Calculations on Co3InSn2 (P6/mmm, #191) with PBEsol yield a density of 8.87 g/cm³, an energy above competing phases of 19 meV/atom and a states at Fermi level of 1.05 per eV per atom.

Calculations on ThBC (P4_122, #91) with r²SCAN+rVV10 yield a density of 9.37 g/cm³, an energy above competing phases of -23 meV/atom, a cohesive energy of 7.38 eV/atom and a states at Fermi level of 0.33 per eV per atom. In the lab, it shows a density of 9.47 g/cm³ (from unit cell).